Simulation summary

r²SCAN+rVV10 run on α-cristobalite SiO2(101) surface with 4.9 single silanol groups per nm², band of the Si-O stretch of OH bonded to Si (2 modes per cell) at the reacting site after the step Hf-O-H* + InMe3 → Hf-O-InMe2* + CH4 (earlier: HfCl4 binds at O-H and loses Cl as HCl, then H2O replaces the grafted group's Cl with OH, releasing HCl (three times)), 1.6 nm² cell (remark: such values missed their lab check in r2SCAN+rVV10; the product may have lower forms) finished: harmonic vibrational frequency of the band's lowest mode = 945 1/cm, maximum harmonic wavenumber among the band's modes = 966 1/cm, harmonic wavenumber ν̃ probed by a surface-normal electric field = 958 1/cm, ω_harm (E ∥ surface) = 951 1/cm
DFT (r2SCAN) run on alpha-alumina (R-3c, #167), pair made of substitutional yttrium on the aluminum site and substitutional yttrium on the aluminum site (Y_{Al}–Y_{Al}), in its lowest form at each charge (remark: the supercell may bias an open shell's anisotropy; not checked against measurements) finished: change in formation energy per unit tensile biaxial strain in the (001) plane for charge state -1 with the Fermi level at the valence band maximum = -969 meV/%, lowest slope of formation energy vs. tensile strain among defect orientations, uniaxial stress along [100], charge -1, Fermi level at the valence band maximum = -397 meV/%, max ∂E_form/∂ε for [100] uniaxial stress, tension positive, maximum taken over orientations, charge state q = -1, εF = VBM = -285 meV/%
harmonic transition-state theory on rev-vdW-DF2 run on elementary step SiH2I2* → SiH2I* + I* on NiSi2(111) (Si termination) with CH2CHCH2 pre-adsorbed at 5.2 per nm², 1.15 nm² cell (remark: this method missed its lab check on clean surfaces' barriers; the surface itself rearranges; the layer has a lower arrangement that the search missed; the barrier may be too high, as the path starts above the reactants' lowest state; the layer rearranges into a higher form than its reference, and a lower one may exist; the search may have missed a lower arrangement of the layer; only an estimate, as no saddle converged) finished: log10 of the forward rate coefficient in s⁻¹ at 200 °C = -6.0, log10 of the forward rate coefficient in s⁻¹ at 300 °C = -2.7, log10 of the forward rate coefficient in s⁻¹ at 400 °C = -0.4, log10 of the site-normalized backward rate constant in s⁻¹ at unit coverages, 300 °C = -4.4
r²SCAN ΔSCF run on amorphous In-Ga-Zn-O (In:Ga:Zn = 2:1:2), O atom (neighbours Zn at 2.04 Å (which has 5 O), Zn at 2.04 Å (5 O), In at 2.11 Å (5 O), In at 2.13 Å (6 O)), defect-free, quenched sample 5 (remark: not checked against measurements; a learned potential made the glass) finished: O 1s binding energy relative to the average for oxygen in the defect-free film = -0.10 eV